With r2SCAN+rVV10, we obtain for Sr2MnO3 (#71) (under uniaxial strain of -0.5% in the [010] direction) a theoretical bandgap of 0.00 eV.
Calculations on LaAgCdAs2 (#156) with DFT (PBEsol) (remark: without LO-TO splitting) yield a highest-frequency Γ mode without LO–TO splitting of 181 cm⁻¹.
With DFT (PBEsol), we obtain for SrO2 (Immm) (on the lattice of CaO2) a lowest zone-center optical phonon frequency (negative if imaginary) of 233.7 cm⁻¹.
Calculations on RhPt2Zn4 (#139) with DFT (PBEsol) yield a modulus of rigidity (Hill average) of 59.26 GPa, a Hill Young's modulus EH of 158.7 GPa, an elastic constant C11 of 240.0 GPa, an elastic constant C12 of 106.3 GPa, an elastic constant C13 of 148.8 GPa and an elastic constant C33 of 190.0 GPa.